Computed values

| Formula | Symmetry | Functional | Remark | Heat of formation [eV atom⁻¹] |
|---|---|---|---|---|
| C22H12Se4 | P-1 | PBEsol+D3(BJ) | doubtful: it includes the strain energy of another functional's geometry | 0.15 |
| C5 Mo3 Ti1 W1 | Amm2, #38 | PET-OMat-S (machine-learned potential) | - | -0.21 |
| Br3 Cd1 | C2, #5 | HSE06 | doubtful: it includes the strain energy of another functional's geometry | -0.77 |
| Cu4Ag2Al9 | P-1 | PET-MAD-S 1.6 (machine-learned potential) | - | -0.06 |
| Ti3HfC4 | Cmmm | HSE06 | doubtful: it includes the strain energy of another functional's geometry | -0.99 |
| SrCaNi8Sn4 | I422 | HSE06 | doubtful: it includes the strain energy of another functional's geometry | -0.35 |
| Mn2 Sc1 | Fd-3m, #227 | HSE06 | doubtful: the cell isn't fully relaxed | 0.47 |
| Cs2 Rb1 S2 Se2 Ta1 | Ccc2, #37 | r2SCAN | - | -1.43 |
| F1 K2 N2 | C2/m, #12 | PBEsol | - | -1.18 |
| Ca1 F1 S1 | C2/m, #12 | PBEsol | - | -2.56 |
| Cs2 Ge1 Se4 Zn1 | P4/nbm, #125 | WC | doubtful: it includes the strain energy of another functional's geometry | -0.77 |
| Ag3 Au5 Ti4 | I4mm, #107 | PBEsol | - | -0.21 |